Calculated properties

r²SCAN+rVV10 run on BaZn₃S₄ in P3₁21, no. 152 finished: crystallographic density D_x = 4.29 g cm⁻³, signed distance to the hull of all other phases (positive above) = 42 meV atom⁻¹, energy of cohesion = 3.76 eV per atom
r²SCAN run on AgTi₂O₅ in Cmcm, no. 63 finished: volume per atom = 12.3 Å³ per atom
G0W0@r²SCAN run on ScAl₃C₃ in P6₃/mmc, no. 194, start: r²SCAN finished: minimum direct G0W0 band gap (r2SCAN starting point) = 2.46 eV, E_g,dir − E_g (G0W0 on r2SCAN) = 1.48 eV
r²SCAN run on Ir₃₁Cu in Pm3̄m, no. 221, spin-paired calculation finished: crystallographic density D_x = 22.10 g cm⁻³, energy of cohesion = 7.01 eV per atom, electronic DOS g(E_F) = 0.749 per eV per atom
r²SCAN+rVV10 run on Nd3Cu3Sb4 in R3m finished: bulk modulus B = 62 GPa
r²SCAN run on Cd₅In₂Sn₅O₁₈ in P2₁/m, no. 11 finished: volume per atom = 12.2 Å³ per atom
r²SCAN run on ZnAl₂SiP₄ in I4̄2m, no. 121 finished: crystallographic density D_x = 2.86 g cm⁻³, signed distance to the hull of all other phases (positive above) = 5 meV atom⁻¹, energy of cohesion = 3.93 eV per atom
r²SCAN run on La3Si4 in Immm finished: shear modulus G = 49 GPa, Young's modulus of elasticity = 121 GPa
r²SCAN run on ScZrMnAl₃ in P3̄m1, no. 164 finished: bulk modulus B = 101 GPa
r²SCAN+U run on Ni₇Ga₂O₁₀ in P1, no. 1 finished: shear modulus G = 102 GPa, Young's modulus of elasticity = 260 GPa
r²SCAN run on HeNi₂Si₄ in R3̄m, no. 166, spin-paired calculation finished: volume per atom = 11.7 Å³ per atom
r²SCAN run on YZr₃N₄ in R3̄m, no. 166, (011̄5) surface plane finished: surface energy γ = 1.84 J m⁻²
r²SCAN+rVV10, against HSE06's band edges run on palladium disulfide in P2₁/c, no. 14, interstitial hydrogen (Hᵢ) finished: defect donor level below the conduction band edge = 0.57 eV, acceptor ionization energy = 0.92 eV, depth ΔE of the deepest defect level from the closer of E_c and E_v = 0.57 eV, formation energy of H_i⁺ at the VBM = 0.70 eV
r²SCAN+rVV10 run on CoGaAl₂ in P4₂/mnm, no. 136 finished: shear modulus G = 74 GPa, Young's modulus of elasticity = 185 GPa
r²SCAN+rVV10 run on RbNi₃In₄ in R3̄m, no. 166 finished: shear modulus G = 25 GPa, Young's modulus of elasticity = 63 GPa
r²SCAN run on Tl4Al2SiTe2S5 in P-1 finished: crystallographic density D_x = 5.22 g cm⁻³, signed distance to the hull of all other phases (positive above) = 31 meV atom⁻¹, energy of cohesion = 3.58 eV per atom
r²SCAN run on Nb8O in Fmmm, (101) surface finished: surface energy γ = 2.41 J m⁻²
r²SCAN run on Ba₄Ga₂O₇ in P2₁/c, no. 14 finished: formation enthalpy = -2.66 eV per atom
r²SCAN run on Ag₁₂AuV₁₁F₇₂ in P2/m, no. 10 finished: volume per atom = 14.8 Å³ per atom
r²SCAN run on Y3Os3Ga8 in Pm-3m finished: formation enthalpy = -0.49 eV per atom
r²SCAN+rVV10 run on CuZnTeI in R3m, no. 160, (112̄0) surface plane finished: IP = 5.07 eV
GGA-PBEsol run on NiRhPb₃ in Pnma, no. 62 finished: shear modulus G = 31 GPa, Young's modulus of elasticity = 84 GPa
r²SCAN+rVV10 run on Cu3SCl in P3m1, no spin finished: crystallographic density D_x = 3.59 g cm⁻³, energy of cohesion = 3.50 eV per atom
HSE06 run on Sr₃Te₂S in P3̄m1, no. 164 finished: computed direct band gap = 3.13 eV, computed SOC-corrected band gap = 2.12 eV
r²SCAN+rVV10 run on Ca₂MgSnTe₄ in R3̄m, no. 166 finished: volume per atom = 30.6 Å³ per atom
r²SCAN+rVV10 run on vacancy-ordered double perovskite K2TiCl6 in Fm-3m finished: crystallographic density D_x = 2.48 g cm⁻³, signed distance to the hull of all other phases (positive above) = -80 meV atom⁻¹, energy of cohesion = 3.78 eV per atom [experimental value: density 2.4 g/cm³ (298 K)]
r²SCAN run on Zr₃W₂C₄ in P3̄m1, no. 164 finished: formation enthalpy = -0.63 eV per atom
r²SCAN+rVV10 run on Zn₂GeTe₄ in I4̄2m, no. 121 finished: bulk modulus B = 35 GPa
r²SCAN+rVV10 run on GaAl₃Sb₄ in P4̄3m, no. 215, (100) surface plane finished: surface energy γ = 1.01 J m⁻²
r²SCAN run on Y5Sn4 in Pnma finished: formation enthalpy = -0.89 eV per atom
r²SCAN+rVV10 run on LiBiTe₂ in R3̄m, no. 166, neutral tellurium vacancy (VTe) finished: total magnetic moment difference (cell with one vacancy minus perfect cell) = 0.00 μ_B
r²SCAN run on AgBi₂CuCl₈ in P2/c, no. 13, (120) surface plane finished: surface energy γ = 0.12 J m⁻²